Simulation summary

compound	symmetry	method	remark	result
Ta2TiSi2C5	P3m1	LDA	-	density of states within about 0.2 eV of the Fermi level 0.330 states/eV per atom
cubic MgY<sub>3</sub>N	Pm-3m, no. 221	HSE06	doubtful: the average over energy may be far from the value at the Fermi level itself, and can even change the other way	density of states within about 0.2 eV of the Fermi level 0.908 states/eV per atom
SrTiSb	I4/mmm	HSE06	doubtful: a missing or small moment may come from starting with too little spin, or none	density of states within about 0.2 eV of the Fermi level 0.614 states/eV per atom
orthorhombic Sr<sub>2</sub>IrRuFe<sub>2</sub>Sn<sub>4</sub>	C222, no. 21	LDA	-	density of states within about 0.2 eV of the Fermi level 1.071 states/eV per atom; spin polarisation near the Fermi level -58.14 %; largest spin moment on one atom 1.728 μB